Compound & Symmetry & Case & Functional & Remark & Result \\
\hline
tetragonal Na2Bi2O2SSe & P4mm & - & r2SCAN+D3(BJ) & - & mean atomic volume 18.8 Å³ per atom \\
orthorhombic WTi2Si6 & C222 & - & LDA & - & electronic density of states near the Fermi level (within about 0.2 eV) 0.282 states/eV per atom \\
rhombohedral Sr3CuAg2As3 & R32 & at 4 gigapascals & PET-OMat-S (machine-learned potential) & - & min. optical phonon freq. at Γ (imag. as negative) 50.58 cm-1 \\
SrZrSeO6 & P312 & - & r2SCAN & - & ε(0) 13.2 \\
orthorhombic IrAsTe & Pmn21 & +2% (100) biaxial strain & SCAN+rVV10 & - & calculated electronic band gap 0.00 eV \\
rhombohedral ordered In0.2Ga0.6Al0.2As & R3m & - & B3LYP & - & mean atomic volume 25.0 Å³ per atom \\
rhombohedral MgCd2WO6 & R3 & - & r2SCAN & - & effective mass of electrons 0.90 m0 \\
monoclinic MgCu2SiSeTe3 & Cm & - & HISS & - & mean atomic volume 26.3 Å³ per atom \\
orthorhombic TiGeSi & F222 & - & PBEsol & - & λe-ph 0.288; electron mean free path (EMFP) at room temperature 11.27 nm \\
La2CuGa & Pmm2 & - & PBEsol & - & density 7.349 g cm⁻³; average nearest-neighbour interatomic distance 2.955 Å; cell length a 3.644 Å; unit-cell edge length b 4.719 Å; lattice parameter c 5.402 Å; mean distance between the gallium site and the 12 closest atoms 3.199 Å \\
trigonal Si2TiS3Se3 & P3m1 & - & MACE-MPA-0 (machine-learned potential) & doubtful: it includes the strain energy of another functional's geometry & formation energy -0.64 eV atom⁻¹ \\
monoclinic ordered Ta0.5Nb0.5PtAu4 & C2/m & in the TaNbPt2Pd8 lattice & r2SCAN & - & min. optical phonon freq. at Γ (imag. as negative) 61.53 cm-1 \\
rhombohedral In2Ga2Al3P7 & R3m & - & OFR2 & - & calculated electronic band gap 1.18 eV \\
trigonal Cd2ZnS3 & P3m1 & - & r2SCAN & without LO-TO splitting & highest Γ-point phonon frequency 327 cm-1 \\
orthorhombic ordered Cd0.4Hg0.6S0.6Se0.4 & Imm2 & -1.2% (001) biaxial strain & HSE12s & - & calculated electronic band gap 0.81 eV \\
monoclinic SnGe4O9 & C2 & - & r2SCAN+rVV10 & - & mean atomic volume 12.6 Å³ per atom \\